Calculated properties

| Crystal | Symmetry | Case | Method | Remark | Result |
|---|---|---|---|---|---|
| indium phosphide | - | vacancy-vacancy pair (VIn–VP), most stable geometry for each charge state | hybrid DFT (HSE06) | - | lowest principal value of the force dipole tensor at defect charge q = -2, Fermi level at the top of the valence band (positive when it dilates the crystal) -18.3 eV; intermediate principal value of the elastic dipole tensor (positive = expansive) for charge state -2, Fermi level at the VBM -10.4 eV; largest principal value of the elastic dipole tensor in charge state -2 with the Fermi level at the VBM (positive for lattice expansion) -9.9 eV |
| a-Si:H with 10 at.% H (H<sub>12</sub>Si<sub>108</sub> model) | - | reaction Si-Si + H2 → Si-H + H-Si of one molecule with one Si-Si bond, one Si–Si bond (2.34 Å) chosen for a low-lying TS, with 4 Si around the attacked atom and 4 Si around the leaving atom, whose other bonds lie at 93°, 104° and 139° to it | PBE0-D3(BJ) on r²SCAN+rVV10 geometries | barely checked against measurements; a learned potential made the glass; other bonds change too; some cells of the glass have a lower form; probably about 0.2 eV too low, to judge by coupled cluster on molecules; the highest of 3 saddles | saddle-point energy (isolated molecule + pristine glass taken as zero) 0.88 eV |
| gas-phase reaction P(NHtBu)3 → P(NH2)(NHtBu)2 + Me2C=CH2 | - | - | PBE0-D3(BJ) | not checked against measurements | reaction enthalpy at 298 K 70.8 kJ mol⁻¹; entropy change of the reaction at 298 K and 1 bar 208 J/(mol K) |
| amorphous indium gallium zinc oxide with an atomic ratio of In:Ga:Zn = 4:1:1 | - | O atom (neighbours In at 2.09 Å (which has 5 O), In at 2.18 Å (5 O), In at 2.27 Å (5 O), In at 2.41 Å (5 O); 2.61 Å from the defect) at an O vacancy (charge 0; the missing O was bonded to 2 In and 1 Ga; nearest metals In at 1.6 Å, In at 1.8 Å, Ga at 2.8 Å, In at 3.2 Å and In at 3.9 Å) | DFT (r2SCAN) | not checked against measurements; a learned potential made the glass; includes a lasting rearrangement of the glass; with the core hole its sign may differ | initial-state O 1s binding energy relative to the average for oxygen in the defect-free film 0.47 eV; ΔE<sub>B</sub>(O 1s, initial state) with respect to the same site in the defect-free cell 0.60 eV |
| alpha-germanium selenide | Pnma, No. 62 | Ni atom occupying a Ge lattice site (NiGe) | hybrid DFT (HSE06) | this method missed its lab check | upper limit of the stable charge-state range 0.00 e; lower end of the stable charge-state range -1 e |
| CH<sub>3</sub>NC(CH<sub>3</sub>)NCH<sub>2</sub>* + O* -> CH<sub>3</sub>NC(CH<sub>3</sub>)NCH* + OH* on Ru (10-15) | - | - | harmonic transition-state theory on RPBE//rev-vdW-DF2 | - | log10 of the forward rate constant in s⁻¹ at 200 °C, per site at unit coverages -6.5; log10 of the forward rate constant in s⁻¹ at 300 °C, per site at unit coverages -3.1; log10 of the forward rate constant in s⁻¹ at 400 °C, per site at unit coverages -0.7; log10 k<sub>b</sub> (s⁻¹ per site, unit coverages) at 300 °C 3.5 |
| CH<sub>3</sub>C adlayer on the N-terminated ε-TaN(10-11) surface | - | surface cell area 1.12 nm² | rev-vdW-DF2 | the surface itself rearranges; at best metastable in rev-vdW-DF2; a forced packing, past saturation | work function at a coverage of 12.5 per nm² 3.06 eV; mean Bader charge per adsorbate at 12.5 per nm² -0.26 e |
| Mo(CO)₄ adsorbate on the silicon-terminated (112) face of tetragonal-phase MoSi₂ | - | - | RPBE//rev-vdW-DF2 | the same calculation in rev-vdW-DF2 missed its lab check; some starts fell apart, so it may be short-lived | formation energy relative to Mo(s), CH<sub>4</sub>(g), H<sub>2</sub>O(g) and H<sub>2</sub>(g) 7.49 eV |
| gas-phase reaction SiBrCl3 → SiBrCl2 + Cl | - | - | ωB97M(2)//PBE0-D3(BJ) | not checked against measurements | reaction enthalpy at 298 K 452.5 kJ mol⁻¹ |
| hydroxylated monoclinic HfO<sub>2</sub>(001) with 7.6 bridging OH/nm² | - | reaction O-H* + (O)2Hf(NEtMe)2* → (O)3Hf(NEtMe)* + HNEtMe (later ligand exchange; following O-H* + Hf(NEtMe)4 → O-Hf(NEtMe)3* + HNEtMe and then O-H* + O-Hf(NEtMe)3* → (O)2Hf(NEtMe)2* + HNEtMe; the grafted Hf is bonded to three O of the surface), 1.06 nm² surface cell | HSE06-D3(BJ)//r²SCAN+rVV10 | r2SCAN+rVV10 missed its lab check on barriers; may be largely strain | activation barrier 0.85 eV; E<sub>a</sub>,rev (from adsorbed products) 1.23 eV; effective energy barrier including the desorption step (largest climb from any state to any later state) 1.29 eV |
| amorphous In-Zn-O with In:Zn = 1:5 | - | O atom (bonded to 1 In and 3 Zn at 2.00 to 2.16 Å), defect-free, melt-quenched sample 1 | r²SCAN with semicore states | such values missed their lab check; a learned potential made the glass | nuclear quadrupole coupling constant C_Q of ¹⁷O 1.96 MHz |
| amorphous indium gallium zinc oxide with an atomic ratio of In:Ga:Zn = 5:1:6 | - | O atom (bonded to 4 In; 3.17 Å from the defect) at an O vacancy holding one H (charge +1; as H on metal; the missing O was bonded to 4 In; nearest metals In at 1.9 Å, In at 2.3 Å, In at 2.3 Å, In at 2.4 Å and In at 3.8 Å) | DFT (r2SCAN) | not checked against measurements; a learned potential made the glass; without the cell's charged background, about 0.2 eV higher per unit of positive charge; with the core hole its sign may differ | initial-state O 1s binding energy relative to the average for oxygen in the defect-free film 0.11 eV; ΔE<sub>B</sub>(O 1s, initial state) with respect to the same site in the defect-free cell 0.04 eV |